DFT results

[r2SCAN meta-GGA] amorphous InGaZnO4 (cooled at 270 K/ps), 11 O atoms (those within 4 Å of the defect) at an O vacancy (charge 0; the missing O was bonded to 2 Ga and 1 Zn; nearest metals Zn at 1.6 Å, Ga at 1.8 Å, Ga at 1.8 Å, Zn at 3.2 Å and In at 3.4 Å) (remark: not checked against measurements; a learned potential made the glass): mean initial-state O 1s binding-energy shift (relative to the same atoms without the defect) = 0.15 eV